[r2SCAN+rVV10//rev-vdW-DF2] reaction 1.321 MoSi2(s) + MoCl5(g) → 0.4643 Mo5Si3(s) + 5/4 SiCl4(g) (remark: this method missed its lab check, putting depositions too far uphill): ZPE-uncorrected reaction energy (electronic energies only) = -2.73 eV, Gibbs free energy of reaction at 200 °C and 1 bar partial pressure of each gas = -2.80 eV, Gibbs free energy of reaction at 300 °C and 1 bar partial pressure of each gas = -2.82 eV, Gibbs free energy of reaction at 400 °C and 1 bar partial pressure of each gas = -2.83 eV
[scalar-relativistic r2SCAN] isolated system of two neutral strontium atoms, pair energy minus the sum of the isolated-atom energies, lowest state found (remark: not checked against measurements): potential energy of interaction with the atoms 2.2 Å apart = 4.450 eV, potential energy of interaction with the atoms 2.4 Å apart = 2.763 eV, potential energy of interaction with the atoms 2.6 Å apart = 1.837 eV, potential energy of interaction with the atoms 2.8 Å apart = 1.308 eV, potential energy of interaction with the atoms 3 Å apart = 0.921 eV, potential energy of interaction with the atoms 3.25 Å apart = 0.496 eV